Computed values

Q: What does one-shot HSE06 on r2SCAN+rVV10 orbitals and geometries give for a substrate-free HfO2 film 8 cation layers thick, cut parallel to the (-101) plane of the monoclinic P21/c crystal (adsorbate density 1 HCl/35 Å² on each face) (remark: this method missed its lab check; sensitive to the arrangement of H; the k-mesh can miss a band edge)?
A: The ionisation energy (from the bulk band edge, mean of both faces) is 8.88 eV.

Q: What does optB88-vdW//rev-vdW-DF2 give for CHCCHCCCHCO adsorbed on the Ru(10-11) surface (remark: the same calculation in rev-vdW-DF2 missed its lab check)?
A: The formation energy (against CH4(g), H2O(g) and H2(g)) is 6.39 eV.

Q: What does HSE06 give for chlorine ad-atom on a single freestanding sheet of 2H-phase MoS2?
A: The most stable charge with Fermi level in mid gap is 0.00 e, the highest stable charge is 1 e and the lowest stable charge is -1 e.

Task: estimate the r²SCAN result for an O atom (bonded to 1 In, 1 Ga and 2 Zn; 3.83 Å from the defect) at interstitial H (charge +1; as a hydroxyl; nearest metals Zn at 2.4 Å, In at 2.5 Å, Zn at 2.5 Å, In at 2.6 Å and In at 2.6 Å) in a-InGaZnO (In:Ga:Zn = 4:2:3) (remark: not checked against measurements; a learned potential made the glass; without the cell's charged background, about 0.2 eV higher per unit of positive charge; with the core hole its sign may differ).
Answer: initial-state O 1s binding-energy shift (relative to its element's mean in the defect-free film) 0.46 eV and initial-state O 1s binding-energy shift (relative to the same atom without the defect) 0.08 eV